Q: What does r2SCAN ΔSCF on r2SCAN+rVV10 geometries give for a surface Zr atom (bonded to 6 O and H; 1.4 Å below the adsorbate-free surface's top heavy atom; one of 3 alike) beside intact adsorbed Si2H6 on ZrO2(-111) (monoclinic, clean surface) (adsorbed at a surface density of 0.75 × 10¹⁴ per cm²) (remark: its lab check passed, but had no case like this; at best metastable, as a reacted form is lower; less sure, as electrons probably drifted into a level that the hole pulls down; less sure for a transition metal in a compound)?
A: The E_B(Zr 3d5/2) − E_B(substrate Zr 3d5/2) is -0.09 eV and the final-state contribution to the Zr 3d5/2 core-level shift relative to the substrate peak is -0.08 eV.